DFT-PBE run on InFe3O4Cl4, sheet (remark: not the ground state) finished: ⟨d_NN⟩ = 2.134 Å, distance between the outermost atomic planes = 5.423 Å, lattice parameter along the a axis = 3.793 Å, b-axis lattice constant = 6.889 Å, mean interatomic distance between iron and its 4 nearest neighbouring atoms = 2.052 Å